r2SCAN meta-GGA run on Cl_i in low-density a-InGaZnO4 (ρ = 4.75 g/cm³), charge -1, as a chloride ion, with Cl bonded to Zn at 2.36 Å, Zn at 2.37 Å (remark: a learned potential made the glass) finished: highest defect-mode frequency in the harmonic, fixed-host approximation = 239 cm^-1, net atomic charge of that Cl from Bader analysis = -0.65 e